Q: What does PET-OMat-S (machine-learned potential) give for Zr$_{2}$AlC in R-3m?
A: The formation energy is -0.69 eV/atom.

Q: What does hybrid DFT (HSE06) give for PbSi4C5 in P3m1 (remark: doubtful: it includes the strain energy of another functional's geometry)?
A: The formation energy is 0.24 eV/atom.

Task: estimate the DFT-LDA result for Al$_{3}$Co$_{4}$Si$_{4}$ in I-43m.
Answer: theoretical energy gap 0.00 eV

Q: What does vdW-DF2 give for Bi3SbTe6 in Cm?
A: The average volume per atom is 40.4 Å3/atom.

Q: What does DFT-LDA give for CuAu-ordered CuInS2 in P-4m2?
A: The lowest zone-center optical phonon frequency (negative if imaginary) is 67.12 cm⁻¹.

Task: estimate the PET-OMat-S (machine-learned potential) result for cubic aluminum nitride in F-43m ((001) plane strained biaxially by -3%).
Answer: E(ε) − E(0) 18.62 meV atom⁻¹ and average in-plane stress (σ$_{xx}$ + σ$_{yy}$)/2 (tensile > 0) -9.677 GPa

Task: estimate the r²SCAN+D3(BJ) result for γ-GaSe in R3m (+1.5% shear strain between [11-20] and [1-100]).
Answer: E(ε) − E(0) 0.670 meV atom⁻¹ and tangential stress 0.584 GPa

Task: estimate the rev-vdW-DF2+SOC result for FePtNi$_{2}$N in P4/mmm (remark: not the ground state).
Answer: DOS within ~0.4 eV of E$_{F}$ 1.050 states/eV per atom, largest single-site spin moment (m$_{max}$) 2.525 Bohr magnetons and largest orbital moment magnitude on any atom 0.090 Bohr magnetons

Task: estimate the DFT (PBEsol) result for ZrTiSi in I4/mmm ((001) plane strained biaxially by +1.2%).
Answer: average volume per atom 17.4 Å3/atom

As measured, BaTiO3 (P4mm) has a band gap of 3.3 eV (n-type).
Q: What does DFT (PBEsol) give for rhombohedral BTO in R3m?
A: The theoretical energy gap is 2.24 eV.

Task: estimate the DFT (PBEsol) result for CoTe in P63/mmc.
Answer: DOS within ~0.4 eV of E$_{F}$ 0.848 states/eV per atom

Q: What does DFT (r2SCAN) give for Ba$_{2}$MgS$_{2}$I$_{2}$ in I4/mmm?
A: The cell length a is 5.012 Å, the c-axis lattice parameter is 17.92 Å, the density is 4.550 g/cm³ and the average nearest-neighbor distance is 2.915 Å.

Q: What does BEEF-vdW give for SnSi5 in I-4m2?
A: The lowest zone-center optical phonon frequency (negative if imaginary) is 89.06 cm⁻¹.

Q: What does rVV10 give for MgGeTe2 in P63mc?
A: The average volume per atom is 33.2 Å3/atom.

Measurements on unstrained ZnS (β, F-43m) find a band gap of 3.66 eV.
Q: What does DFT (PBEsol) give for zincblende zinc sulphide in F-43m ((110)-plane biaxial strain: +2%, cell clamped out of plane)?
A: The theoretical minimum direct band gap is 1.855 eV.

Task: estimate the PET-MAD-S 1.6+D3(BJ) (machine-learned potential) result for HfSn$_{2}$S$_{5}$Se in Cm.
Answer: lowest zone-center optical phonon frequency (negative if imaginary) 48.40 cm⁻¹

Q: What does DFT (PBEsol) give for MgZrRuRh in P4mm?
A: The bulk resistivity at room temperature is 8.0 μΩ·cm.

Task: estimate the HISS result for Si$_{3}$Ge in C2/m.
Answer: average volume per atom 20.5 Å3/atom

Q: What does DFT (PBEsol) give for Ti$_{2}$Nb$_{4}$NiRu$_{5}$ in I4/mmm?
A: The bulk modulus is 239 GPa.

Task: estimate the DFT (PBEsol) result for tungsten diarsenide (WAs$_{2}$) in P6$_{3}$/mmc.
Answer: lowest zone-center optical phonon frequency (negative if imaginary) 47.08 cm⁻¹

Q: What does DFT (r2SCAN) give for TiRu$_{2}$AgAl$_{2}$ in Cmmm (with the lattice vectors of TiRu$_{2}$RhAl$_{2}$)?
A: The average nearest-neighbor distance is 2.560 Å and the ⟨d$_{NN}$⟩ (Ag site, 8-fold coordination) is 2.649 Å.

Task: estimate the DFT (PBEsol) result for WMo in P42/mmc.
Answer: bulk resistivity at room temperature 17.8 μΩ·cm

Q: What does DFT (r2SCAN) give for TiRh$_{5}$ in Cmmm (uniaxial [001] strain of -2%)?
A: The cell length a is 3.833 Å, the lattice parameter b is 11.56 Å, the c-axis lattice parameter is 3.738 Å, the density is 11.27 g/cm³, the average nearest-neighbor distance is 2.672 Å and the shortest center-to-vertex distance in the Ti coordination polyhedron is 2.677 Å.

Task: estimate the hybrid DFT (HSE06) result for CdMg$_{5}$S$_{5}$Se in P3m1.
Answer: formation energy -1.39 eV/atom